We ran DFT (r2SCAN) on hexagonal Tl3Ga9O2S13 (P-6, No. 174) and found that its magnetic moment is 0.00 μ_B/atom.

We ran DFT (r2SCAN) on orthorhombic FeAl2SiN4 (Pmn21, No. 31) and found that its magnetic moment is 0.00 μ_B/atom.